1. LiCd2InTe4 (I-42m): PET-MAD-S 1.6+D3(BJ) (machine-learned potential) enthalpy of formation -0.67 eV/atom